First-principles data

Calculations on Mo₂RhNi (space group P4/mmm) with r2SCAN yield a density of states within about 0.2 eV of the Fermi level of 0.809 states/eV per atom, a mean Fermi velocity of 3.534 10⁵ m/s, a Drude plasma energy (mean over directions) of 5.940 eV, a Drude plasma energy (in the basal plane) of 6.314 eV, a Drude plasma energy (along c) of 5.110 eV and a resistivity times mean free path, ρλ (mean over directions) of 8.817 10⁻¹⁶ Ω m². With GW (G0W0@r2SCAN), we obtain for ordered In₀.₈₇₅Al₀.₁₂₅P (space group F4̄3m) a theoretical smallest direct gap of 1.624 eV.